Simulation summary

Task: estimate the HSE06 on r2SCAN geometries result for an In atom (neighbours O at 2.11, 2.11, 2.12, 2.14 and 2.15 Å; nearest metal Ga at 3.05 Å; 4.4 Å from the defect) at an O vacancy (charge +1; the missing O was bonded to 3 In and 1 Zn; nearest metals Zn at 1.8 Å, In at 2.1 Å, In at 2.2 Å, In at 2.8 Å and Zn at 3.0 Å) in amorphous multicomponent oxide with In, Ga and Zn cations in a mole ratio of 5:1:3 (remark: not checked against measurements; a learned potential made the glass; it may ionize in a larger cell; this method's Ga and In couplings were 30 to 70% too small in two measured radicals; the isotropic part lacks core polarization; this form is never the stable one in HSE06).
Answer: Fermi contact term for ¹¹⁵In 227 MHz, ¹¹⁵In hyperfine coupling tensor principal component (smallest in magnitude) 222 MHz, intermediate-magnitude principal value of the ¹¹⁵In hyperfine tensor 222 MHz and ¹¹⁵In HFCC (largest-magnitude principal component) 236 MHz

Task: estimate the LAK on r2SCAN geometries result for an In atom (neighbours O at 2.13, 2.14, 2.19, 2.27, 2.30 and 2.34 Å; nearest metal Zn at 3.09 Å; 4.17 Å from the defect) at interstitial H (charge 0; as H on metal; nearest metals Zn at 1.6 Å, In at 2.0 Å, Zn at 2.5 Å, Zn at 2.7 Å and Ga at 3.0 Å) in amorphous InGaZnO4 (remark: a learned potential made the glass; the structure isn't a minimum in HSE06; the isotropic part lacks core polarization; this form is never the stable one in HSE06).
Answer: Fermi contact term for ¹¹⁵In -22.5 MHz, ¹¹⁵In hyperfine coupling tensor principal component (smallest in magnitude) -21.4 MHz, intermediate-magnitude principal value of the ¹¹⁵In hyperfine tensor -22.7 MHz and ¹¹⁵In HFCC (largest-magnitude principal component) -23.5 MHz